Calculations on the Y_Al-V_Al associate in wurtzite AlN (P63mc) (charge -2, spin 1/2, about Cs symmetry, nucleus: N with 3 Al at 1.81 to 2.06 Å and 1 Y at 2.17 Å, 2.91 Å from the atom with the most spin) with r2SCAN on HSE06 geometries yield a ¹⁴N NQCC of -1.09 MHz and an atomic spin population (Voronoi partitioning) of 0.058 electrons.